DFT results

Crystal	Space group	System	Functional	Remark	Result
Sc2AsSb	R-3m	Te substituting for Sb, 1 in 7	r²SCAN	-	DOS near EF (about ±0.4 eV) 0.191 states/eV per atom
KGaPo2	I4/mcm	-	LDA	-	calculated highest occupied to lowest unoccupied eigenvalue gap 0.161 eV
BiMgO3	R-3, No. 148	(11-20) facet, film 8.4 angstroms in thickness	LDA	doubtful: it includes the strain energy of another functional's geometry	γ_surf 1.06 J/m²
Zn6Zr5Y	Immm, No. 71	(001) facet, film 21.2 angstroms in thickness	r²SCAN	-	work function Φ 4.14 eV
Fe2USi2	I4/mmm, No. 139	manganese replacing iron (MnFe), on 1 of 10 sublattice sites	r²SCAN	doubtful	DOS near EF (about ±0.4 eV) 0.691 states/eV per atom; spin polarization near the Fermi level 30.33 %; net magnetic moment of the simulation cell (spin only) 6.13 Bohr magnetons; highest spin moment of any atom 2.013 Bohr magnetons
SnNiPtSc	F-43m, No. 216	(110) facet, film 4.5 angstroms in thickness	r²SCAN	-	avg. NN distance rNN 2.567 Å; geometric slab thickness excluding atomic radii 2.467 Å; shortest interatomic distance 2.454 Å
AlGa4La	Cmcm, No. 63	(110) facet, film 12.9 angstroms in thickness	r²SCAN	-	γ_surf 0.66 J/m²
AlCuCr	P4/nmm, No. 129	-	HSE12s	-	calculated VBM–CBM gap 0.00 eV